When Sc2IrZn in P4/mmm is calculated with r2SCAN, the unscreened intraband plasma energy is 4.06 eV, the minimum unscreened plasma energy over polarizations is 3.77 eV, the lowest plasmon energy is 13.08 eV, the LSPR quality factor −ε′/ε″ (λ = 633 nm) is 0.22, the percentage of solar radiation absorbed by an opaque slab is 45 % and the VLT (10 nm film) is 34 %.